First-principles data

## In2Ga4P3As3 (P3m1)
r²SCAN results
lowest optical phonon at the zone centre (negative if imaginary): 37.61 cm⁻¹
mean lattice thermal conductivity at 300 K: 20.37 W/(m K)
lattice thermal conductivity across the c axis at 300 K: 23.39 W/(m K)
mean lattice thermal conductivity at 300 K with a single isotope of each element: 20.70 W/(m K)

## VOCl2Br (C2/m)
r²SCAN+D3(BJ) results
lowest optical phonon at the zone centre (negative if imaginary): -427.2 cm⁻¹

## Pd5Al (C2/m), in the unit cell of Pd5Sn
r²SCAN results
lowest optical phonon at the zone centre (negative if imaginary): 61.40 cm⁻¹

## BaAg2Br8 (I422), uniaxial strain ∥ [110]: -1%
GGA-PBEsol results
lowest optical phonon at the zone centre (negative if imaginary): 33.42 cm⁻¹

## MgHg5S3Se3 (P3m1)
PET-MAD-S 1.6+D3(BJ) (machine-learned potential) results
lowest optical phonon at the zone centre (negative if imaginary): 16.74 cm⁻¹

## Cd2ZnO3 (Cc)
PET-MAD-S 1.6+D3(BJ) (machine-learned potential) results
lowest optical phonon at the zone centre (negative if imaginary): 49.64 cm⁻¹

## A15 V3Ir (Pm-3n), uniaxial strain ∥ [001]: -3%
SevenNet-0 (machine-learned potential) results
lowest optical phonon at the zone centre (negative if imaginary): 93.39 cm⁻¹

## GaAl3Sb3As (Pmm2), +0.75% (100) biaxial strain
HSE results
lowest optical phonon at the zone centre (negative if imaginary): 65.70 cm⁻¹

## SnGe12Si3 (P3m1)
r²SCAN results
lowest optical phonon at the zone centre (negative if imaginary): 33.86 cm⁻¹

## Ni2GeO6 (C2/m)
r²SCAN+rVV10 results
lowest optical phonon at the zone centre (negative if imaginary): 150.2 cm⁻¹

## PH2F3 (Cmcm), under 1.5 GPa
HSE06+D3 results
lowest optical phonon at the zone centre (negative if imaginary): -35.43 cm⁻¹

## K3SbSe3 (R3m)
r²SCAN results
lowest optical phonon at the zone centre (negative if imaginary): 61.42 cm⁻¹
mean electronic relative permittivity: 4.178
long-wavelength refractive index (mean over directions): 2.044
birefringence (extraordinary less ordinary index): -0.250

## Zr3MoRu2 (P4/mmm)
r²SCAN results
lowest optical phonon at the zone centre (negative if imaginary): 85.68 cm⁻¹

## ordered Sn0.5Ge0.5Se2 (C2)
r²SCAN results
lowest optical phonon at the zone centre (negative if imaginary): 50.51 cm⁻¹

## Sn2GeSe6 (R-3)
HSE06+D3(BJ) results
lowest optical phonon at the zone centre (negative if imaginary): 60.19 cm⁻¹

## H2ScBr5 (P1)
HSE06+D3(BJ) results
lowest optical phonon at the zone centre (negative if imaginary): 51.57 cm⁻¹

## BaPdHgIn (R3m)
HSEsol results
lowest optical phonon at the zone centre (negative if imaginary): 48.38 cm⁻¹

## Cs2V2Br5Cl (Amm2)
HSE results
remark: not the ground state
lowest optical phonon at the zone centre (negative if imaginary): 24.60 cm⁻¹

## tetragonal zircon BiVO4 (I41/amd), +1.5% biaxial strain in the (001) plane
GGA-PBEsol results
lowest optical phonon at the zone centre (negative if imaginary): 69.54 cm⁻¹

## Ca2NiN2 (C2/m)
GGA-PBEsol results
lowest optical phonon at the zone centre (negative if imaginary): 137.1 cm⁻¹

## GaB4As5 (Cm)
PET-MAD-S 1.6 (machine-learned potential) results
lowest optical phonon at the zone centre (negative if imaginary): 98.12 cm⁻¹

## scheelite-type PbWO4 (I41/a)
r²SCAN results
lowest optical phonon at the zone centre (negative if imaginary): 59.11 cm⁻¹

## ScPd2Si2 (I4/mmm)
SevenNet-l3i5 (machine-learned potential) results
lowest optical phonon at the zone centre (negative if imaginary): 100.2 cm⁻¹

## Sr3BN3 (P4/mmm)
PET-MAD-S 1.6 (machine-learned potential) results
lowest optical phonon at the zone centre (negative if imaginary): 80.09 cm⁻¹
mean lattice thermal conductivity at 300 K: 5.687 W/(m K)
lattice thermal conductivity across the c axis at 300 K: 6.747 W/(m K)
lattice thermal conductivity along the c axis at 300 K: 3.566 W/(m K)
mean lattice thermal conductivity at 300 K with a single isotope of each element: 5.714 W/(m K)

## BeLiAgGeS4 (I-4)
r²SCAN results
lowest optical phonon at the zone centre (negative if imaginary): 68.81 cm⁻¹

## Hg3SSe2 (P3m1), -1.6% uniaxial strain along [11-20]
GGA-PBEsol results
lowest optical phonon at the zone centre (negative if imaginary): 16.03 cm⁻¹

## ordered WS1.25Se0.75 (P3m1)
HSE06+D3(BJ) results
lowest optical phonon at the zone centre (negative if imaginary): 22.92 cm⁻¹

## Zn3SnO (Pm-3m)
HSE results
lowest optical phonon at the zone centre (negative if imaginary): -118.7 cm⁻¹

## RbYIn2I6 (R3)
PET-MAD-S 1.6 (machine-learned potential) results
lowest optical phonon at the zone centre (negative if imaginary): 24.17 cm⁻¹

## WRuCu2 (I-4m2)
GGA-PBEsol results
lowest optical phonon at the zone centre (negative if imaginary): 142.7 cm⁻¹

## ScSeH (P-6m2)
PBE0 results
lowest optical phonon at the zone centre (negative if imaginary): 233.8 cm⁻¹

## BrF5 (Cmc21)
r²SCAN+D3(BJ) results
lowest optical phonon at the zone centre (negative if imaginary): -33.02 cm⁻¹